SevenNet-0 (machine-learned potential) gives WTa2VC3 (R3m) a lowest zone-center optical phonon frequency (negative if imaginary) of 69.71 1/cm.
rSCAN gives trigonal Ga2AlAs3 (gallium aluminum arsenide) (P-3m1) (on the lattice of In2AlAs3) an average DOS within approximately ±0.2 eV of the Fermi level of 0.561 states/eV per atom.
r2SCAN+D3(BJ) predicts that trigonal Sn2SSeTe2 (P3m1) (+1% biaxial strain in the (0001) plane) has a lattice parameter a of 3.979 Å, a unit-cell parameter c of 12.36 Å, a mass density of 5.917 g/cm3, a mean NN distance of 2.786 Å, a d_min(S–first shell) of 2.687 Å and a largest S–ligand distance in the first coordination shell of 2.687 Å.
GGA-PBEsol predicts that tetragonal Nb-V-Pt compound NbVPt2 (P4/mmm) has an elastic Debye temperature θD of 414.9 K.